Simulation summary

Calculations on TaNbV2O10 [P4] with PBEsol yield a calculated E_gap of 1.68 eV.